DFT results

rutile TiO2, (111) film clamped to the lattice of MoO2, space group C2/c by r2SCAN+rVV10 (remark: not checked against measurements) → energy cost of straining the stress-free cell 76.0 meV per formula unit, avg. in-plane stress (tensile +, compressive −) 7.0 GPa, in-plane strain imposed via the basal lattice parameter (positive = tensile) 5.76 %, film in-plane strain set through cell parameter c (positive in tension) -5.76 %
HF2⁻-mediated Si–N bond breaking in the Si(NHSiH3)2(OH)-NHSiH3 cluster model of silicon nitride in water, 3 further explicit waters, etchant at 1 mol/L, associative path by ωB97M-V/C-PCM//B3LYP-D4 (remark: this method missed its lab check; ωB97M-V's Si-N barriers are far below those from measured etch rates) → largest free energy barrier at 25 °C measured from the reactants or any preceding minimum 60.6 kJ mol⁻¹, common logarithm of the transition-state theory (TST) rate per bond per second in 1 molar etchant at 25 °C 2.2
(2×1)-reconstructed Si(100) carrying one H on every dimer atom, etch step (*Si)2(*SiH)GeF + HF(g) + H2O(g) → (*Si)(*SiH)GeF2 + *SiH + H2O(g) (HF breaking the Ge-Si back bond, with H2O as the proton's relay; Ge in place of the reacting Si atom), 1.18 nm² cell by rev-vdW-DF2//r2SCAN+rVV10 (remark: r2SCAN+rVV10 missed its lab check on barriers) → activation barrier relative to the adsorbed state 1.77 eV, transition-state energy vs. reactants at infinite separation 0.80 eV, E_a,rev (from the adsorbed products) 1.20 eV
gas-phase dissociative ionization e⁻ + GeH2(NCMe) → GeH2 + MeCN⁺ + 2 e⁻, NCMe: acetonitrile by B2GP-PLYP-D3(BJ)//ωB97X-D3(BJ) (remark: not checked against measurements) → thermochemical threshold at 0 K 12.77 eV
amorphous SiO2 with 4.1 Si-CH3 per nm², C atom (in C5H10O2; bonded to 3 H and C; one of 3 alike) of reacted tBuCOOH (turned into C6H13O2 (with CH3 from the slab, on Si)), coverage 0.69 per nm² by r2SCAN+rVV10 (remark: one small patch, and a learned potential made the glass; other products may be lower) → bond distance R(C–H) 1.09 Å, C-C bond distance 1.53 Å, height relative to the topmost heavy atom of the surface before adsorption 1.7 Å
Eu-doped polar orthorhombic Hf0.5Zr0.5O2 (Pca2₁) with Eu on 18.8% of cation sites and charge-compensating vacancies on 4.69% of O sites, stress-free, one quasi-random Hf13Zr13Eu6O61 cell by r2SCAN+rVV10 (remark: not checked against measurements; the polar phase is strongly distorted; a more distorted form of the stress-free polar phase is lower) → bulk modulus K (VRH) 197 GPa, shear modulus G (VRH) 81 GPa
one added water molecule (whole or as two hydroxyls) in amorphous In-Ga-Zn oxide (In:Ga:Zn = 1:4:1), at a site beside a void where it rests at charge 0 as a whole molecule, with O bonded to In at 2.24 Å, Fermi level at the conduction band minimum, against water vapour by HSE06 (relaxed in HSE06) (remark: a learned potential made the glass; not checked against measurements, and a related check on crystals missed; without dispersion; one site in one model) → ΔE_f (charge 0) -0.25 eV
atomic oxygen adsorbed on the Ir(111) surface with 3.1 preadsorbed acetylacetonate ligands per nm², 1.61 nm² cell, acac: acetylacetonate by rev-vdW-DF2 (remark: the layer rearranges into a lower form than its reference; the search may have missed a lower arrangement of the layer) → Bader charge on the adsorbate (net) -0.80 e, change in surface work function after adsorption 0.01 eV, highest harmonic wavenumber of the adsorbate 502 1/cm
the gas-phase ion-pair formation e⁻ + GaCl(OiPr) → GaCl⁻ + OiPr⁺ (rearranged) + e⁻ by CCSD(T)//ωB97X-D3(BJ) (remark: not checked against measurements) → thermochemical threshold at 0 K 7.09 eV
InGaZnO4 (amorphous, low density, 5.24 g/cm³), Ga atom (bonded to 4 O; 3.88 Å from the defect) at an O vacancy (charge +2; the missing O was bonded to 2 Ga and 1 Zn; nearest metals Ga at 2.2 Å, Zn at 2.3 Å, Ga at 2.6 Å, Zn at 3.0 Å and Ga at 3.3 Å) by r2SCAN (remark: such values missed their lab check; a learned potential made the glass; the structure isn't a minimum in HSE06; includes a lasting rearrangement of the glass) → C_Q(⁷¹Ga) 19.6 MHz, electric field gradient asymmetry parameter 0.80
gaseous SiH(OMe), name: hydrido(methoxo)silicon by ωB97M-V//ωB97X-D3(BJ) → Si 3p component of the MO hosting the attached electron after geometry relaxation of the anion 88 %, O 2p component of the MO hosting the attached electron after geometry relaxation of the anion 6 %, proportion of the added electron's orbital lying outside the occupied shells of the free atoms at the optimized anion geometry 4 %, excess-electron orbital RMS radius (optimised anion) 2.3 Å
rutile-phase TiO2 containing 2 In in place of Ti and 1 vacant O site per 12 formula units, lowest arrangement found, stress-free, space group Pm by LDA (remark: not checked against measurements; the rutile cell can't hold a distortion that may lower it) → theoretical band-gap energy 1.88 eV
Ru2Al3 in I4/mmm, randomly located oxygen interstitial defects (O_i), 12.0 per 100 lattice sites by PBEsol (remark: a cell changed shape, which a film might not allow) → typical nearest-neighbour O–O separation 2.55 Å, typical shortest O–Ru distance for each O atom 2.22 Å, typical shortest O–Al distance for each O atom 1.81 Å, typical nearest-neighbour Ru–Ru separation 2.96 Å, typical shortest Ru–Al distance for each Ru atom 2.48 Å, typical nearest-neighbour Al–Al separation 2.82 Å
LuNiBC in P4/nmm, r2SCAN structure by LAK → average Fermi velocity 6.00 ×10⁵ m/s
aqueous reaction H3PO4 + [In(OH)3(NH2)]⁻ → NH3 + [P(O)(OH)2(OIn(OH)3)]⁻, undissociated molecules at 1 mol/L in pure water, no explicit solvent by ωB97M-V/SMD//B3LYP-D4 (remark: checked against only a few measurements) → Gibbs free energy of reaction at 25 °C -110.9 kJ mol⁻¹, E_el(products) − E_el(reactants) -137.6 kJ mol⁻¹
coincidence interface of B20 CoSi(001) with N-terminated TiN(111), matched at 6:15 surface cells, rotated by 0°, TiN strained by 1.5% and -2.4% by r2SCAN (remark: an idealized interface; the interface was relaxed in a higher electronic state) → closest Co-N contact distance between the two sides of the interface 1.83 Å, closest Co-Ti contact distance between the two sides of the interface 2.67 Å, closest Si-N contact distance between the two sides of the interface 1.73 Å, closest Si-Ti contact distance between the two sides of the interface 2.82 Å
elementary step CH3CH(CH3)O* → CH3CHCH3* + O* on the Al-terminated (110) surface of γ-TiAl by optB88-vdW//rev-vdW-DF2 (remark: the same calculation in rev-vdW-DF2 missed its lab check) → activation energy from the adsorbed reactant 0.88 eV
gaseous CF3COOH, name: trifluoroacetic acid by ωB97M-V//ωB97X-D3(BJ) → VIE 11.90 eV, first adiabatic ionization energy 11.40 eV
O adsorbed on Cu(110), 1.8 O atoms/nm², most stable site by r2SCAN+rVV10 on rescaled rev-vdW-DF2 geometries (remark: the same calculation in rev-vdW-DF2 missed its lab check on pure metals) → E_ads(O) vs. H2O(g) − H2(g) (exothermic if < 0) 0.58 eV
In-Ga-Zn oxide (amorphous, 4:2:3 metal atomic ratio), O vacancy (charge +1; the missing O was bonded to 2 In and 2 Zn; nearest metals In at 2.0 Å, Zn at 2.2 Å, Zn at 2.6 Å, In at 3.2 Å and In at 3.5 Å) by r2SCAN (remark: not checked against measurements; a learned potential made the glass; it may ionize in a larger cell; this form is never the stable one in HSE06) → overall ESR hyperfine broadening from In, Ga and H nuclei (standard deviation σ) 379.9 mT, standard deviation σ of the entire In, Ga and H hyperfine pattern in ESR after removing the nucleus with the largest contribution 66.5 mT, normalized participation ratio of the spin density (~170-atom cell) 0.086
gas-phase dissociative ionization e⁻ + Si(OtBu) → Si⁺ + OtBu + 2 e⁻ by ωB97M-V//ωB97X-D3(BJ) (remark: not checked against measurements) → thermochemical threshold at 0 K 12.52 eV
deprotonation of aqueous [Cr(NH3)3(H2O)3]³⁺ to give [Cr(NH3)3(OH)(H2O)2]²⁺ and H⁺ by ωB97M-V/SMD//B3LYP-D4 with 12 explicit outer waters (remark: this method missed its lab check; the method's mean absolute error on like measurements is 1.6 log units) → −log₁₀ K_a (T = 25 °C) 1.8, standard reaction free energy ΔG° at 25 °C 10.3 kJ mol⁻¹
unsaturated bond on a Si atom bonded to three other Si atoms, close to the interface of SiO2 on Si(001), model 3, 0.9 Å into the Si from interface 2 by HSE06 (remark: one site in one model) → total spin magnetization in charge state +1 0.00 Bohr magnetons, shortest bond distance from the Si atom, to a neighboring Si, charge state +1 2.312 Å, intrinsic atomic orbital (IAO) partial charge of Si in charge state +1 0.26 e
amorphous SiO2 on rutile SnO2(101), Sn atom (bonded to 5 O at 1.97 to 2.12 Å; 1.3 Å into the rutile SnO2 from the interface) in a stack by r2SCAN ΔSCF on HSE06 geometries (remark: atoms' shifts narrowly missed their lab check; one small model of the interface) → core-level Sn 3d binding-energy shift (relative to the mean line inside the rutile SnO2) 0.86 eV